r2SCAN gives orthorhombic Sr2PdSi3 (space group Fmmm) a partial DOS of Sr 4d states at EF per eV and Sr atom of 0.30, a partial DOS of Pd 4d states at EF per eV and Pd atom of 0.22 and a partial DOS of Si 3p states at EF per eV and Si atom of 0.36.
r²SCAN+rVV10 predicts that cubic ordered LaSe0.25S0.75 (space group Pm-3m) has an average QTAIM atomic volume of La of 22.8 Å^3, an average QTAIM atomic volume of Se of 30.7 Å^3 and an average QTAIM atomic volume of S of 28.7 Å^3.